Within HSE06 (relaxed in HSE06), F occupying the oxygen site in a-InGaZnO4 (O site originally coordinated by two Ga at 1.84 and 1.88 Å and one Zn at 2.03 Å) (remark: a learned potential made the glass; not checked against measurements; one site in one model; one of its charges may have a lower form; includes a lasting rearrangement of the glass) is found to have a charge-state transition level (+/−) under the CBM of -1.18 eV.
Within collision-limit rate theory on ωB97M-V//ωB97X-D3(BJ), the metathesis reaction AlF3 + In(CH3)3 → Al(CH3)F2 + In(CH3)2F in the gas phase (remark: not checked against measurements; no saddle was found, and the real rate may be far lower; the pair may be trapped as a complex) is found to have a common logarithm of an upper bound on the high-pressure-limit reaction probability per collision at 100 °C of -5.5, a common logarithm of an upper bound on the high-pressure-limit reaction probability per collision at 200 °C of -4.2, a common logarithm of an upper bound on the high-pressure-limit reaction probability per collision at 300 °C of -3.4 and a common logarithm of an upper bound on the high-pressure-limit reaction probability per collision at 400 °C of -2.9.
Within r2SCAN+rVV10, polar orthorhombic (Pca21) ZrO2 with Y on 12.5% of the cation sites and compensating vacancies on 3.12% of the O sites (epitaxially strained to the (001) plane of the polar phase at -2% biaxial strain, in its own lowest-energy orientation, single Zr28Y4O62 SQS) (remark: not checked against measurements; a more distorted form of the stress-free polar phase is lower) is found to have an energy relative to the polar o-phase (Pca2_1) film of -24.7 meV per formula unit.
Within HSE06 on r2SCAN geometries, a Ga atom (bonded to 4 O; to 5 O without the defect; 2.38 Å from the defect) at an O vacancy with two H 2.1 and 4.1 Å away (charge +2; as one H on metal and a hydroxyl; the missing O was bonded to 1 In and 2 Ga; the metals nearest to the vacant site are Ga at 2.4 Å, In at 2.5 Å, Ga at 2.6 Å, In at 3.2 Å and In at 3.3 Å) in amorphous oxide with a metal composition of In:Ga:Zn = 3:2:1 (remark: such values missed their lab check; a learned potential made the glass) is found to have a ⁷¹Ga quadrupolar coupling constant C_Q of 21.8 MHz.
Within r2SCAN, Sb substituting for Si at the coincidence interface of Si-terminated CoSi2(111) with bcc Ta(110) (one solute atom per 1.22 nm², matched at 5:8 surface cells, rotated by 24.7°, Ta strained by 0.5% and -1.5%) (remark: not checked against measurements; an idealized interface, with no sites tried inside the Ta; the conductor would break within itself first) is found to have a ΔE_seg^FS from substitutional bulk CoSi2 sites, solute on the Ta fracture surface (negative = bound) of -2.21 eV.
Within PW6B95-D3(BJ)//ωB97X-D3(BJ), the gas-phase protolysis of the rhodium hexafluoroacetylacetonate Rh(hfac)(CO)2 by N2H4 to Rh(NH2NH)(CO)2 + enol Hhfac (Hhfac: hexafluoroacetylacetone (enol), hfac: hexafluoroacetylacetonate) (remark: the same calculation in ωB97M-V missed its lab check on activation energies; DFT didn't confirm the whole path) is found to have a 298 K enthalpy of the transition structure for elementary step 1 of 2 on the singlet PES relative to infinitely separated reactants of 20.9 kJ mol⁻¹.
Within HSE06, aluminum-site molybdenum (MoAl) in α-Al2O3 (charge +1, spin 1, about C1 symmetry, nucleus: Al with 6 O at 1.82 to 2.01 Å, 2.87 Å from the atom with the most spin) is found to have a ²⁷Al quadrupolar coupling constant of -2.70 MHz, a η of 0.29, an atomic spin population (Voronoi partitioning) of 0.003 electrons and a s-projected spin magnetization within the atom's PAW sphere of 0.001 electrons.
The etch step (*O)SiF3 + Cl(g) → *O• + SiClF3(g) (Cl• breaking the last Si-O back bond, from the Si side; once the site has reacted with 1 HF) on amorphous SiO2 with 4.1 F per nm² (at a site where one Si atom starts bonded to F at 1.56, F at 1.56, F at 1.57, O at 1.60 Å, 1.45 nm² cell) was studied in RPBE//r2SCAN+rVV10 (remark: r2SCAN+rVV10 missed its lab check on barriers; one patch of a glass that a learned potential made; one site of one small amorphous model; semilocal DFT tends to lower or remove radicals' barriers; the surface is metastable, as it has a lower form; without the halogen atom's spin-orbit coupling), where its transition-state energy relative to the separated reactants equals 0.99 eV.
the product complex of the gas-phase protolysis SiF3OCH3 + CH3OH → SiF2(OCH3)2 + HF (singlet) was studied in ωB97M-V//ωB97X-D3(BJ) (remark: not checked against measurements), where its enthalpy at 298 K with respect to the infinitely separated reactants equals 0.5 kJ mol⁻¹.
A Zn atom (bonded to 5 O at 1.95 to 2.26 Å) in amorphous oxide with a metal composition of In:Ga:Zn = 1:3:2 (undefected host, quenched structure no. 6) was studied in r2SCAN with semicore states (remark: such values missed their lab check; a learned potential made the glass), where its zinc-67 quadrupolar coupling C_Q equals 21.4 MHz.
gaseous MoCl(OEt) (name: chloro(ethoxo)molybdenum) was studied in G0W0@ωB97X-D3(BJ)//ωB97X-D3(BJ) (remark: not checked against measurements), where its negative of the energy of occupied level 7 relative to vacuum, counted from the highest, degenerate levels grouped equals 11.2 eV, its negative of the energy of occupied level 8 relative to vacuum, counted from the highest, degenerate levels grouped equals 11.3 eV, its negative of the energy of occupied level 9 relative to vacuum, counted from the highest, degenerate levels grouped equals 11.4 eV, its negative of the energy of occupied level 10 relative to vacuum, counted from the highest, degenerate levels grouped equals 11.7 eV, its negative of the energy of occupied level 11 relative to vacuum, counted from the highest, degenerate levels grouped equals 12.0 eV and its negative of the energy of occupied level 12 relative to vacuum, counted from the highest, degenerate levels grouped equals 12.2 eV.
The removal of one surface atom as NH3(g) on bare TaN(100) in the cubic structure following hydrogen adsorption, 7.8 × 10¹⁴ cm⁻² H added (0.77 nm² slab cell) was studied in r2SCAN+rVV10 (remark: not checked against measurements; a rebuilt layer, which a real surface needn't reach; an upper bound; r2SCAN+rVV10's magnetism here may be an artefact; the starting surface has a lower form), where its energy cost of removal at the easiest site found, with any ligands abstracted from the surface equals 3.16 eV.
The carbon–niobium complex (CO–NbHf) in monoclinic HfO2 (charge -2, spin 1/2, on the O site with 4 Hf at a mean 2.20 Å, about C1 symmetry, nucleus: Nb with 1 C at 1.99 Å and 6 O at 2.10 to 2.36 Å, part of the defect and with the most spin) was studied in PBEsol on HSE06 geometries (remark: not checked against measurements), where its ⁹³Nb quadrupole coupling constant e²Qq/h equals 103 MHz.
Within harmonic transition-state theory on r2SCAN+rVV10//rev-vdW-DF2, the reaction Rh(acac)(cod)* → Rh(CH3C(O)CHC(CH2)O)(cod)* + H* on Rh(111) precovered with 4.5 C2H5 per nm² (1.57 nm² cell, acac: acetylacetonate, cod: 1,5-cyclooctadiene) (remark: the same calculation in rev-vdW-DF2 missed its lab check on clean surfaces' barriers; the slab's lower magnetic state isn't used; may be too fast, as any rise to the separated fragments isn't counted) is found to have a 200 °C forward rate constant, log10(k/s⁻¹) of 5.1, a 300 °C forward rate constant, log10(k/s⁻¹) of 6.4, a 400 °C forward rate constant, log10(k/s⁻¹) of 7.3 and a decadic logarithm of the reactive sticking coefficient at 300 °C in the absence of blocking by the layer of -3.3.
Within optB88-vdW//rev-vdW-DF2, the reaction Ti(C6H6)2(g) + 2 SiH2I2(g) → TiSi2(s) + C6H6(g) + 3 C2H2(g) + 2 H2(g) + 4 I(g) (remark: this method missed its lab check, putting depositions too far uphill) is found to have an E_elec(products) − E_elec(reactants) of 12.40 eV, a reaction free energy at 200 °C with each gas at 1 bar of 7.90 eV, a reaction free energy at 300 °C with each gas at 1 bar of 7.02 eV and a reaction free energy at 400 °C with each gas at 1 bar of 6.14 eV.
Within r2SCAN, an O atom (bonded to 3 Ga; 2.60 Å from the defect) at an O vacancy (charge 0; the missing O was bonded to 2 In and 2 Ga; nearest metals Ga at 1.6 Å, Ga at 1.7 Å, In at 2.6 Å, In at 2.8 Å and Ga at 3.4 Å) in amorphous In-Ga mixed oxide with a molar In-to-Ga ratio of 2:1 (remark: such values missed their lab check; a learned potential made the glass; includes a lasting rearrangement of the glass) is found to have a nuclear quadrupole coupling constant C_Q of ¹⁷O of 5.23 MHz and a quadrupole asymmetry parameter η of 0.34.